With r2SCAN+D3(BJ), we obtain for a neutral Zr vacancy (site 1 of 2) in Hf2Zr2TiSe10 (P3m1) (45-atom cell) a mean outward relaxation of the nearest neighbours around the defect of -0.095 Å and a greatest distance moved by any host atom of 0.113 Å.
With DFT-HSE06, we obtain for BeAg2SiTe2Se2 (C2) a formation energy of -0.38 eV/atom.
With DFT-HSE06, we obtain for Mg2HgZnS4(100) surface (I-42m) (film 14.2 angstroms in thickness) an ionization potential (IP) of 6.54 eV.
With r2SCAN+rVV10, we obtain for a neutral Nb-on-W antisite in TiW2NbSe8 (P-6m2) (36-atom cell) a D(E) averaged from about 0.4 eV below to about 0.4 eV above E_F of 0.420 states/eV per atom.
With DFT-HSE06, we obtain for a neutral Si vacancy (next to 4 Si, 2 Ti and 2 V) in ZrTi2VSi8 (Amm2) (36-atom cell, from the pure elements) (remark: doubtful: it includes the strain energy of another functional's geometry) a formation enthalpy of 0.69 eV.
With DFT-PBEsol, we obtain for Mn_Cu in CuAl7 (P4/mmm) (1 of 8 replaced) a D(E) averaged from about 0.4 eV below to about 0.4 eV above E_F of 0.385 states/eV per atom and a maximum atom-resolved spin moment of 0.001 Bohr magnetons.
Calculations on Sr2Ag2ZrSe2S3 (C2/m) with BLYP (remark: doubtful: it includes the strain energy of another functional's geometry) yield a formation energy of -1.40 eV/atom.
Calculations on Pd2Ag2Al (I4/mmm) with DFT-PBEsol yield a softest optical mode frequency at q = 0 (negative if unstable) of 86.01 cm⁻¹.
With MS-B86bl, we obtain for As_Se (site 1 of 2) in β-selenious anhydride (1 of 8 replaced) a net μ_spin per cell of 1 Bohr magnetons and a maximum atom-resolved spin moment of 0.248 Bohr magnetons.
With HISS, we obtain for Rb2TcBr2I4(110) surface (C2/m) (film 12.3 angstroms in thickness) a work function of 6.09 eV.
Calculations on neutral V_C (next to 3 Al and 3 Nb) in Al4Nb3C6 (R-3m) (52-atom supercell, elemental reference states) with r2SCAN+SOC yield a formation enthalpy of 1.11 eV.
Calculations on Nb8Sn (I4/mmm) with r2SCAN+SOC yield a V/N of 18.5 Å3/atom.
With DFT-HSE06, we obtain for Sb_B in silver tetracyanoborate (P-43m) (1 of 4 replaced) a substitution energy of 4.03 eV.
Calculations on neutral Sb_In in a sheet of InSbSe3 (35-atom supercell, elemental reference states) with DFT (LDA) (remark: doubtful: it includes the strain energy of another functional's geometry) yield a formation enthalpy of 0.85 eV.
With vdW-DF, we obtain for Au3In4Sn2 (I-4m2) (remark: doubtful) a D(E) averaged from about 0.2 eV below to about 0.2 eV above E_F of 0.327 states/eV per atom.
With DFT-r2SCAN, we obtain for Cs2InCrI5Cl (I4mm) (remark: not the ground state) a hole effective mass (harmonic mean over directions) of 0.167 m0 and a maximum atom-resolved spin moment of 3.064 Bohr magnetons.
With DFT-r2SCAN, we obtain for B_Si in thortveitite-type indium pyrosilicate (1 of 8 replaced) a substitution energy of 4.31 eV.
With DFT-PBEsol, we obtain for Sb_Se (site 7 of 7) in a sheet of Sn4SSe7 (1 of 21 replaced) (remark: doubtful) a substitution energy of 1.62 eV.
With DFT-PBEsol, we obtain for Ca4RuO6 (R-3c) a V/N of 12.5 Å3/atom.
With DFT-PBEsol, we obtain for Mg_Na (site 1 of 2) in Na2AgPbCl6 (R3) (1 of 8 replaced) a substitution energy of -1.62 eV.
Calculations on the (001) surface of Ca2Pd2Au3 (C2/m) (6.4 Å film) with HISS yield a calculated electronic band gap of 0.00 eV.
With DFT-PBEsol, we obtain for Hg2Zn4SeTe5 (Cm) a calculated maximum gap around the Fermi energy of 0.256 eV and a calculated ε(lowest unoccupied) − ε(highest occupied) of 0.256 eV.
Calculations on neutral V_Ga (site 2 of 3) in Sc2RhGa8 (Cmmm) (33-atom supercell, elemental reference states) with DFT-HSE06 (remark: doubtful: it includes the strain energy of another functional's geometry) yield a formation enthalpy of 1.20 eV.
With r2SCAN+D3(BJ), we obtain for a 2D slab of aluminium monoselenide (P6_3mc) (1-layer slab) a mean nearest-neighbour distance of 2.443 Å, a distance between the outermost atomic planes of 4.859 Å and a cell length a of 3.739 Å.